- Mg2IrAg2 (I4/mmm, No. 139): r2SCAN modulus of elasticity in shear 46.2 GPa, Young's modulus E 120 GPa, Poisson's ratio 0.30, theoretical density 9.22 g/cm³, bulk modulus 98.7 GPa, universal anisotropy 1.2
- Ti2Ir5Pt (Pbam): r2SCAN intraband plasma frequency 4.56 eV, square root of the mean-square Fermi velocity 4.81 ×10⁵ m/s, interconnect figure of merit ρλ 12.2 ×10⁻¹⁶ Ω m², smallest intraband plasma frequency 4.04 eV, ω_p,max 5.06 eV, resistivity scaling figure of merit ρλ for the best axis 9.94 ×10⁻¹⁶ Ω m²
- KCdBe2F8 (C2/m, No. 12): HSE06 calculated smallest direct band-gap energy E_g,dir 2.79 eV
- Sc4Ni3Zn (P4/mmm): r2SCAN average Bader volume of Sc 11.2 Å³, average Bader volume of Ni 21.4 Å³, average Bader volume of Zn 21.2 Å³